crystal & symmetry & system & functional & result \\
\hline
Nb2ZrZnO8(101) slab & P2 & - & r²SCAN & γ_surf 1.3 J/m² \\
wurtzite MgTe & P63mc & - & r2SCAN+rVV10 & dh 0.1 pC/N; minimum principal converse piezoelectric coefficient d with the field along the polar axis -3.6 pC/N; largest shear component of the piezoelectric tensor dij 10.7 pC/N; max. thickness-shear k² 2.7 % \\
In5Co2Zr4 & P2/m & - & r2SCAN+rVV10 & ratio of the second-largest to the largest principal plasma energy 0.62; α_sol (flat surface) 45 %; daylight transmittance at a film thickness of 200 nm 0.00 %; localized surface plasmon resonance quality factor −ε1/ε2 at 555 nm 0.00; reflectivity at 555 nm 52 %; reflectance contrast between polarisations at 555 nm 2 points \\
SrIrIn5 & P4/mmm & (001) surface & r²SCAN & γ_surf 0.7 J/m² \\